Simulation summary

adsorbate-free Mo (110) facet, surface Mo atom (bonded to 10 Mo, and to C and O of the adsorbate; 0.1 Å above the adsorbate-free surface's top heavy atom) beside intact adsorbed acetone, coverage 0.89 per nm²; RPBE ΔSCF on r2SCAN+rVV10 geometries; Mo 3d5/2 core-level binding energy relative to EF (calibrated against one experimental peak) 227.81 eV; ΔEB(Mo 3d5/2) relative to the substrate line -0.08 eV